First-principles data

* P_Mo defect 5.2 Å below the Mo(111) surface: BEEF-vdW on rescaled rev-vdW-DF2 geometries (remark: the same calculation in rev-vdW-DF2 missed its lab check on pure metals) formation energy of substitutional P at the Mo site relative to PH3(g) − 3/2 H2(g) and Mo(s) 0.21 eV
* Al in place of one Cu atom 3.6 Å below the Cu(100) surface: r2SCAN+rVV10 on rescaled rev-vdW-DF2 geometries (remark: the same calculation in rev-vdW-DF2 missed its lab check on pure metals) reaction energy ΔE for host + Al(s) → Al-substituted host + Cu(s) -0.71 eV, energy of segregation from the corresponding site 5.4 Å deep to this site (negative if favorable) 0.01 eV
* Rh in place of one Si atom 1.5 Å below the Si-terminated CoSi2(111) surface: r2SCAN+rVV10 on rescaled rev-vdW-DF2 geometries (remark: the same calculation in rev-vdW-DF2 missed its lab check on pure metals; the thin clean slab is slightly more stable with its upper planes slid) reaction energy ΔE for host + Rh(s) → Rh-substituted host + Si(s) 0.69 eV, energy of segregation from the corresponding site 6.1 Å deep to this site (negative if favorable) 0.29 eV
* Al in place of one Si atom in the top plane of the Ni/Si-terminated NiSi(111) surface, axes b < a < c: BEEF-vdW on rescaled rev-vdW-DF2 geometries (remark: the same calculation in rev-vdW-DF2 missed its lab check on pure metals) reaction energy ΔE for host + Al(s) → Al-substituted host + Si(s) -0.13 eV, energy of segregation from the corresponding site 4.9 Å deep to this site (negative if favorable) 0.00 eV
* Ni_Rh defect 3.7 Å below the Rh(100) surface: RPBE on rescaled rev-vdW-DF2 geometries (remark: the same calculation in rev-vdW-DF2 missed its lab check on pure metals) substitution energy relative to bulk Rh and ferromagnetic bulk Ni 0.20 eV
* W-for-Ir substitution in amorphous Ir45Ta55, mean over sites: RPBE on r2SCAN geometries (remark: not checked against measurements; a learned potential made the glass; only 2 sites gave a value) substitutional energy with respect to bulk tungsten and bulk iridium 1.29 eV
* Ga in place of one Mo atom 3.1 Å below the Si-terminated tetragonal MoSi2(112) surface: BEEF-vdW on rescaled rev-vdW-DF2 geometries (remark: the same calculation in rev-vdW-DF2 missed its lab check on pure metals) formation energy of substitutional Ga at the Mo site relative to GaH3(g) − 3/2 H2(g) and Mo(s) 1.95 eV, energy of segregation from the corresponding site 5.0 Å deep to this site (negative if favorable) -0.48 eV
* one Ge-for-Al substitution 1.1 Å deep in Al3Ti(110) with Al termination: BEEF-vdW on rescaled rev-vdW-DF2 geometries (remark: the same calculation in rev-vdW-DF2 missed its lab check on pure metals) reaction energy ΔE for host + Ge(s) → Ge-substituted host + Al(s) -0.17 eV, energy of segregation from the corresponding site 4.0 Å deep to this site (negative if favorable) -0.08 eV
* Ru-for-Cu substitution in amorphous Cu50Zr50, mean over sites: r2SCAN (remark: not checked against measurements; a learned potential made the glass) substitutional energy with respect to bulk ruthenium and bulk copper -0.65 eV
* O_W defect 4.4 Å below the W(110) surface, O relaxes off the site: RPBE on rescaled rev-vdW-DF2 geometries (remark: the same calculation in rev-vdW-DF2 missed its lab check on pure metals) substitution energy of O for W (O referenced to gas-phase H2O minus H2, W to solid W) 3.60 eV
* Rh-for-Ir substitution in amorphous Ir45Ta55, mean over sites: r2SCAN (remark: not checked against measurements; a learned potential made the glass; only 2 sites gave a value) substitutional energy with respect to bulk rhodium and bulk iridium 0.15 eV
* Pd-for-Ti substitution in amorphous TiN, mean over sites: r2SCAN (remark: not checked against measurements; a learned potential made the glass) substitutional energy with respect to bulk palladium and bulk titanium 3.16 eV
* In in place of one Si atom 0.4 Å below the Si-terminated NbSi2(10-12) surface: BEEF-vdW on rescaled rev-vdW-DF2 geometries (remark: the same calculation in rev-vdW-DF2 missed its lab check on pure metals) formation energy of substitutional In at the Si site relative to InH3(g) − 3/2 H2(g) and Si(s) -1.77 eV, energy of segregation from the corresponding site 4.1 Å deep to this site (negative if favorable) -1.83 eV
* Al-for-Ti substitution in amorphous TiN, mean over sites: RPBE on r2SCAN geometries (remark: not checked against measurements; a learned potential made the glass) substitutional energy with respect to bulk aluminum and bulk titanium 1.35 eV
* single Ti_Ir defect on a site 0.7 Å under the stepped (211) surface of Ir: rev-vdW-DF2 (remark: this method missed its lab check on pure metals) reaction energy ΔE for host + Ti(s) → Ti-substituted host + Ir(s) -2.70 eV, energy of segregation from the corresponding site 4.6 Å deep to this site (negative if favorable) -0.18 eV
* Ta-for-Ti substitution in amorphous Ti47N33O20, mean over sites: RPBE on r2SCAN geometries (remark: not checked against measurements; a learned potential made the glass) substitutional energy with respect to bulk tantalum and bulk titanium 1.25 eV
* B_Ti defect 2.2 Å below the Ti(0001) surface: r2SCAN+rVV10 on rescaled rev-vdW-DF2 geometries (remark: the same calculation in rev-vdW-DF2 missed its lab check on pure metals; magnetic, but relaxed without spin) formation energy of substitutional B at the Ti site relative to BH3(g) − 3/2 H2(g) and Ti(s) -0.83 eV, energy of segregation from the corresponding site 4.5 Å deep to this site (negative if favorable) -0.29 eV
* Ag in place of one Mo atom 4.1 Å below the Si-terminated Mo3Si(110) surface: r2SCAN+rVV10 on rescaled rev-vdW-DF2 geometries (remark: the same calculation in rev-vdW-DF2 missed its lab check on pure metals) reaction energy ΔE for host + Ag(s) → Ag-substituted host + Mo(s) 2.97 eV
* one bromine atom incorporated substitutionally on the titanium sublattice 4.2 Å beneath the C49-TiSi2(021) surface terminated by silicon, axes a < c < b, Br relaxes off the site: BEEF-vdW on rescaled rev-vdW-DF2 geometries (remark: the same calculation in rev-vdW-DF2 missed its lab check on pure metals; the real surface would probably be partly covered by its own adatoms) substitution energy of Br for Ti (Br referenced to gas-phase HBr minus ½ H2, Ti to solid Ti) 7.08 eV
* single Ti_Al defect in the first atomic layer of RuAl(110) (Al/Ru termination): rev-vdW-DF2 (remark: this method missed its lab check on pure metals) reaction energy ΔE for host + Ti(s) → Ti-substituted host + Al(s) -0.32 eV, energy of segregation from the corresponding site 4.2 Å deep to this site (negative if favorable) 0.32 eV
* Mg in place of one Ir atom 0.6 Å below the Si-terminated IrSi(011) surface, axes b < a < c, Mg relaxes off the site: r2SCAN+rVV10 on rescaled rev-vdW-DF2 geometries (remark: the same calculation in rev-vdW-DF2 missed its lab check on pure metals) reaction energy ΔE for host + Mg(s) → Mg-substituted host + Ir(s) 0.13 eV, energy of segregation from the corresponding site 3.5 Å deep to this site (negative if favorable) -0.49 eV
* one gallium atom incorporated on the tantalum sublattice of TaSi2 at 0.8 Å below the silicon-terminated (10-12) face, Ga relaxes off the site: BEEF-vdW on rescaled rev-vdW-DF2 geometries (remark: the same calculation in rev-vdW-DF2 missed its lab check on pure metals) formation energy of substitutional Ga at the Ta site relative to GaH3(g) − 3/2 H2(g) and Ta(s) 0.34 eV, energy of segregation from the corresponding site 4.2 Å deep to this site (negative if favorable) -2.33 eV
* one O-for-Si substitution 3.1 Å deep in PtSi(011) with Si termination, axes b < a < c, O relaxes off the site: r2SCAN+rVV10 on rescaled rev-vdW-DF2 geometries (remark: the same calculation in rev-vdW-DF2 missed its lab check on pure metals; a whole plane shifted sideways, so it may depend on the slab's size) substitution energy of O for Si (O referenced to gas-phase H2O minus H2, Si to solid Si) 2.27 eV, energy of segregation from the corresponding site 5.1 Å deep to this site (negative if favorable) -0.67 eV
* single Pt_Al defect in the first atomic layer of CoAl(110) (Al/Co termination): RPBE on rescaled rev-vdW-DF2 geometries (remark: the same calculation in rev-vdW-DF2 missed its lab check on pure metals) reaction energy ΔE for host + Pt(s) → Pt-substituted host + Al(s) 0.93 eV
* single B-for-Co substitution 4.3 Å under the mixed Co–Si termination of CoSi(100), B relaxes off the site: r2SCAN+rVV10 on rescaled rev-vdW-DF2 geometries (remark: the same calculation in rev-vdW-DF2 missed its lab check on pure metals; the slab may have a lower magnetic state; the clean slab may be magnetic) formation energy of substitutional B on the Co site relative to BH3(g) − 3/2 H2(g) and ferromagnetic Co(s) 2.41 eV
* Ag_Pd in the outermost atomic layer of Pd(111): RPBE on rescaled rev-vdW-DF2 geometries (remark: the same calculation in rev-vdW-DF2 missed its lab check on pure metals) reaction energy ΔE for host + Ag(s) → Ag-substituted host + Pd(s) -0.31 eV, energy of segregation from the corresponding site 4.5 Å deep to this site (negative if favorable) -0.29 eV
* S_Co defect at a site 1.9 Å under the (0001) surface of ferromagnetically ordered Co: r2SCAN+rVV10 on rescaled rev-vdW-DF2 geometries (remark: the same calculation in rev-vdW-DF2 missed its lab check on pure metals) E_f(S_Co) referenced to H2S(g) − H2(g) and to FM bulk Co 0.86 eV, energy of segregation from the corresponding site 4.0 Å deep to this site (negative if favorable) 0.16 eV
* substitutional S at the Ni site 0.2 Å below the Al/Ni-terminated NiAl(110) surface, S relaxes off the site: r2SCAN+rVV10 on rescaled rev-vdW-DF2 geometries (remark: the same calculation in rev-vdW-DF2 missed its lab check on pure metals) E_f(S_Ni) referenced to H2S(g) − H2(g) and to FM bulk Ni -0.81 eV, energy of segregation from the corresponding site 4.2 Å deep to this site (negative if favorable) -3.62 eV
* W-for-Ta substitution in amorphous Ta50Si20N30, mean over sites: RPBE on r2SCAN geometries (remark: not checked against measurements; a learned potential made the glass) substitutional energy with respect to bulk tungsten and bulk tantalum 1.02 eV
* F in place of one Al atom 4.7 Å below the Al(111) surface, F relaxes off the site: r2SCAN+rVV10 on rescaled rev-vdW-DF2 geometries (remark: the same calculation in rev-vdW-DF2 missed its lab check on pure metals) substitution energy of F for Al (F referenced to gas-phase HF minus ½ H2, Al to solid Al) 0.27 eV
* P_Ta in ε-TaN(10-11) (N termination, site depth 3.3 Å): rev-vdW-DF2 (remark: this method missed its lab check on pure metals) formation energy of substitutional P at the Ta site relative to PH3(g) − 3/2 H2(g) and Ta(s) 3.79 eV
* Si-for-W substitution in amorphous W2N, mean over sites: r2SCAN (remark: not checked against measurements; a learned potential made the glass) substitutional energy with respect to bulk silicon and bulk tungsten -0.73 eV